DFT results

compound	space group	functional	states at the Fermi level per eV per atom of its element (Y 4d)	states at the Fermi level per eV per atom of its element (Rh 4d)	states at the Fermi level per eV per atom of its element (Zn 3d)	states at the Fermi level per eV per atom of its element (Ga 4s)	states at the Fermi level per eV per atom of its element (Ga 4p)
Ga3ZnRh4Y2	P-4m2	r²SCAN	0.60	0.34	0.012	0.051	0.41